When C₃Si₅Ge₈ [No. 160] is calculated with PET-OMAD-S (machine-learned potential) (remark: without LO-TO splitting), the highest optical phonon frequency at Γ is 636 cm^-1.
We ran DFT (PBEsol) on CuNbO3 [C2/m] (-2% biaxial strain in the (001) plane) and found that its lowest zone-center optical phonon frequency (negative if imaginary) is 37.68 cm^-1.
We ran HSE06+D3(BJ) on In₂Ga₂SSe₃ [No. 6] (-2% biaxial strain in the (001) plane) and found that its computed electronic band gap is 1.77 eV.
We ran hybrid DFT (HSE06) on CaPdF6 [Fm-3m] (+1% biaxial strain in the (111) plane) and found that its computed E_g (direct) is 4.327 eV.